1. InAl2NAs2 (space group I-4m2): GGA-PBEsol bulk modulus 85 GPa
2. tetragonal Ag$_{2}$BC$_{2}$ (space group I4/mmm): MACE-MPA-0 (machine-learned potential) (remark: doubtful: it relaxed to a cell whose proportions differ from the given one's by over 8%) bulk modulus 142 GPa
3. cubic As$_{4}$La$_{3}$Y (space group Pm$\bar{3}$m): GGA-PBEsol bulk modulus 73 GPa
4. fluorite-type PtSn2 (space group Fm-3m): GGA-PBEsol bulk modulus 108 GPa
5. cubic O$_{3}$SZn$_{4}$ (space group P$\bar{4}$3m): PET-OMAD-S (machine-learned potential) bulk modulus 120 GPa
6. Nb (space group Im-3m), at 6 GPa: PET-OMAD-S (machine-learned potential) bulk modulus 168 GPa; vs measured: Nb (bcc, Im-3m) at ambient pressure: bulk modulus = 170.3 GPa
7. B2 CuPd (space group Pm$\bar{3}$m): r²SCAN bulk modulus 173 GPa
8. chalcopyrite ZnSnP2 (space group I-42d): GGA-PBEsol bulk modulus 73 GPa; vs measured: bulk modulus = 69.4 GPa (chalcopyrite, 298 K)
9. TaNbMo2 (space group Cmm2): PET-OMAD-S (machine-learned potential) bulk modulus 206 GPa
10. trigonal GaInN$_{3}$Sc (space group P3m1): GGA-PBEsol bulk modulus 204 GPa
11. L12 LuPd$_{3}$: PET-OMAD-S (machine-learned potential) bulk modulus 153 GPa
12. AuCu2 (space group Fd-3m): GGA-PBEsol bulk modulus 165 GPa
13. Ti2HfC3 (space group I4/mmm): LDA bulk modulus 270 GPa
14. trigonal ordered Mg$_{0.5}$Zn$_{0.5}$O (space group P3m1), -0.75% biaxial strain parallel to (0001): GGA-PBEsol bulk modulus 137 GPa
15. TaWMo2 (space group Fm-3m): PET-MAD-S 1.6 (machine-learned potential) bulk modulus 200 GPa
16. HfTaC2 (space group P4/nmm): GGA-PBEsol bulk modulus 295 GPa